Calculated properties

When the rubidium sodium tantalum oxide RbNaTa2O6 in #38 is calculated with DD-RSH-CAM with spin-orbit coupling, the calculated DD-RSH-CAM minimum direct gap minus fundamental gap is 0.31 eV. When PdGeTe4 in #10 is calculated with r²SCAN+rVV10, from the optical spectrum, the conduction-electron plasma energy is 5.59 eV. When the silver mercury aluminum telluride AgHg2AlTe4 in #121 is calculated with DFT-r2SCAN, the heat of formation is -0.32 eV per atom. When the gadolinium iron oxide Gd3FeO6 in #36 is calculated with DFT-r2SCAN, the piezoelectric charge coefficient d_33 along the direction of its maximum is 2.0 pC/N, the maximum longitudinal piezoelectric stress coefficient is 0.22 C/m2, the maximum e31,f is 0.28 C/m2, the hydrostatic piezoelectric coefficient d_h is 0.343 pC/N, the minimum principal piezoelectric strain coefficient for a field along the polar axis is -1.3 pC/N and the largest shear component of the piezoelectric tensor d_ij is 4.6 pC/N. We ran r²SCANh, of the electrons alone, at long wavelengths on BaLu2O4 in Pnma and found that its double refraction is 0.028 and its refr. index is 1.979. We ran DFT-r2SCAN on the potassium thulium oxide KTmO2 in #166 and found that its average volume per atom is 15.3 A^3/atom. We ran DFT-r2SCAN on the (113) surface of Li2CoIn8 in P4/mmm and found that its surface energy γ is 0.55 J m-2. When the (211) face of Hf-Rh compound HfRh in #221 is calculated with DFT-r2SCAN, the E_vac − E_F is 3.80 eV. We ran DFT-HSE06 on Eu2SbI in #166 and found that its calculated energy gap is 1.21 eV. We ran the Boltzmann equation for a metal (on r²SCAN's electron-phonon coupling, with PBEsol's spin-orbit correction) on the scandium indium telluride Sc3In2Te6 in #12 and found that its electronic mean free path ℓ at T = 300 K from r²SCAN, with any spin–orbit coupling correction included is 5.6 nm, its ρ_ph(300 K) from r2SCAN with any SOC correction is 100.00 μΩ-cm, its r2SCAN square-wire resistivity ρ (w = 8 nm, T = 300 K, any SOC correction included) is 130.0 μΩ-cm, its τ_Drude (300 K, r2SCAN, SOC-corrected where applicable) is 10.7 fs, its r2SCAN electrical resistivity anisotropy ratio (max/min, including any SOC correction) is 1.17 and its lowest principal value of ρ_e-ph at 300 K from r2SCAN with any correction for spin-orbit interaction is 91.06 μΩ-cm. We ran DFT-r2SCAN on Ti4VBi2 in I4/mcm and found that its shear elastic modulus is 42 GPa and its E-modulus is 105 GPa. We ran DFT-r2SCAN on Pr2O2Te (praseodymium oxytelluride) in #139 (gap: HSE06, wavelength: 589, thickness: 500) (remark: 4f levels left out) and found that its calculated Kane energy parameter of the lowest vertical band-to-band transition is 3.87 eV. When HfGeTe4 in #36 is calculated with r²SCAN+rVV10, the κ_ph,a (300 K, r2SCAN BTE) is 6.38 W/(m K), the κ_L along b at 300 K (r2SCAN, phonon BTE) is 0.96 W/(m K), the lattice thermal conductivity along [001] at 300 K obtained by solving the BTE with r2SCAN force constants is 2.49 W/(m K), the phonon mean free path at 50% cumulative lattice thermal conductivity at 300 K (BTE, r2SCAN) is 44.5 nm, the average LTC at 300 K excluding isotope scattering, from r2SCAN Boltzmann transport calculations is 3.33 W/(m K) and the proportion of heat-carrying phonon scattering due to four-phonon interactions in an r2SCAN BTE calculation at 300 K is 4.0 %. When Ga2Al4O9 in C2/m is calculated with r²SCANh, the calculated smallest valence-to-conduction band separation at the same k-point is 5.52 eV, the mass density is 4.51 g/cm³ and the formation energy ΔE_cp relative to the most competing phases is 12 meV per atom. We ran DFT-r2SCAN on the (201) face of cattierite (cobalt disulfide) and found that its E_vac − E_F is 5.16 eV. When spinel CdIn2O4 in Fd-3m is calculated with derived from AMSET without the carriers' screening of phonons (r²SCAN's bands fitted to HSE06's, with spin-orbit coupling), and from the phonons' Boltzmann equation (r²SCAN), the peak n-type ZT at 900 K with the lattice thermal conductivity scaled from 300 K is 0.0498. We ran DFT-r2SCAN on thortveitite-type indium disilicate and found that its bulk elastic modulus is 171 GPa. We ran r²SCAN, from the Fermi surface on ReIr3 in P63/mmc and found that its mean plasma frequency is 5.70 eV. When FeB-type titanium monosilicide is calculated with DFT-r2SCAN, the mass density is 4.28 g/cm³, the formation energy ΔE_cp relative to the most competing phases is -45 meV per atom, the crystal binding energy relative to isolated atoms is 5.47 eV per atom and the N(E_F) is 0.24 per eV per atom. When it is measured, the density is 4.24 g/cm³ (orthorhombic). We ran DFT-r2SCAN on the Ba-Pd-Cu-Al compound BaPdCuAl5 in #44 and found that its heat of formation is -0.47 eV per atom. We ran G0W0 with spin-orbit coupling on the thorium tungsten nitride Th3WN6 in #36 and found that its calculated energy gap is 3.31 eV. We ran r²SCAN+rVV10 on the La3AsO(310) surface in #221 and found that its surface energy γ is 0.78 J m-2. We ran Boltzmann equation in r²SCAN on fergusonite gadolinium niobate (remark: without scattering by spins) and found that its ratio of κ_L in the most conductive direction to that in the least conductive at 300 K (Boltzmann transport, r²SCAN) is 1.34, its lowest directional κ_L at 300 K (r2SCAN, phonon BTE) is 3.85 W/(m K) and its κ_l,avg (300 K, phonon BTE, r2SCAN) is 4.63 W/(m K). We ran DFT-r2SCAN on beta-diplatinum silicide and found that its heat of formation is -0.65 eV per atom. Experimentally, Pt2Si (I4/mmm) has a formation enthalpy of -213 kJ/mol (298 K). When the NiSb2O4(210) surface in #135 is calculated with DFT-r2SCAN, the surface energy γ is 0.50 J m-2. When Mg2GeO4 in P-3m1 is calculated with DFT-HSE06, the calculated energy gap is 5.43 eV. As measured, Mg2GeO4 (spinel, Fd-3m) has an optical gap of 5.1 eV (film, spectroscopic ellipsometry). We ran r²SCAN+rVV10 on Bi2TeS2 in #62 and found that its mass density is 7.15 g/cm³, its formation energy ΔE_cp relative to the most competing phases is 43 meV per atom and its crystal binding energy relative to isolated atoms is 3.10 eV per atom. When the hafnium ruthenium antimonide Hf6RuSb2 in #189 is calculated with DFT-r2SCAN, the bulk elastic modulus is 133 GPa. When SrLa2Se4 in I-42d is calculated with a fit to the RPA's screening (on r²SCAN's bands), the range-separation parameter is 1.27 Å⁻¹. When the calcium bismuth oxide CaBi2O6 in #162 is calculated with DFT-r2SCAN, the heat of formation is -1.48 eV per atom. We ran DFT-r2SCAN on the tantalum nickel selenide Ta2Ni3Se8 in #55 and found that its shear elastic modulus is 25 GPa and its E-modulus is 59 GPa. We ran DFT-r2SCAN on the strontium tantalum oxide Sr3Ta4O12 in #204 and found that its heat of formation is -3.23 eV per atom.